Simulation summary

DyAl3(BO3)4 (R32) | DFT (r2SCAN) | constant-volume specific heat capacity at 298 K: 0.606 J g⁻¹ K⁻¹
CaYCuS3 (Cmcm), electrons | r2SCAN with spin–orbit coupling | (PF/τ)_max (300 K): 4.8 ×10¹⁰ W/(m K² s) | (PF/τ)_max (600 K): 13 ×10¹⁰ W/(m K² s) | (PF/τ)_max (900 K): 23 ×10¹⁰ W/(m K² s)
thortveitite-type Ca2As2O7 (C2/m), electrons | HSE06 with spin–orbit coupling | thermopower at 300 K for a doping level of 1e+18 cm⁻³: -407 μV K⁻¹ | thermopower at 300 K for a doping level of 1e+19 cm⁻³: -216 μV K⁻¹ | thermopower at 300 K for a doping level of 1e+20 cm⁻³: -70 μV K⁻¹
rock-salt zirconium monocarbide (#225) | DFT (r2SCAN) | average linear coefficient of thermal expansion (CTE) at 1000 K: 7.3 ppm/K | average linear coefficient of thermal expansion (CTE) at 1300 K: 7.4 ppm/K
Ca4Mn2O7 (#64), calculated at 300 K | r2SCAN+U | single-grain lattice thermal conductivity κ_l (a axis, 100 nm grain): 2.9 W/m-K | κ_L along b in a single 100 nm grain: 2.0 W/m-K | lattice thermal conductivity along the c axis within a single 100 nm grain: 2.5 W/m-K
Cr2MoSiO6 (#1) | r2SCAN+U | constant-volume specific heat capacity at 298 K: 0.543 J g⁻¹ K⁻¹
LaY3O6 (Ia-3) | DFT (r2SCAN) | vibrational free energy at 50 K: 56 meV atom⁻¹ | vibrational free energy at 100 K: 54 meV atom⁻¹ | vibrational free energy at 200 K: 44 meV atom⁻¹ | vibrational free energy at 298 K: 26 meV atom⁻¹ | vibrational free energy at 600 K: -68 meV atom⁻¹ | vibrational free energy at 1000 K: -250 meV atom⁻¹
Ca3Al2P4 (#15), calculated at 300 K | DFT (r2SCAN) | upper cut-off frequency enclosing 50% of the integrated spectral thermal conductivity κ(ω) for 100 nm grains: 78 cm-1 | upper cut-off frequency enclosing 90% of the integrated spectral thermal conductivity κ(ω) for 100 nm grains: 223 cm-1